Computed values

r2SCAN gives a neutral La-on-In antisite (La(In)) in InRhLa [P31m, No. 157] (27 atoms/cell) a mean outward NN displacement Δr around the defect of 0.089 Å and a largest displacement magnitude among host-lattice atoms of 0.213 Å. r2SCAN gives a neutral Ag vacancy in PtPd9Ag2 [P4/mmm] (24-atom cell) (remark: doubtful: the cell, or its vacuum, may be too small for this result) a mean outward NN displacement Δr around the defect of -0.047 Å.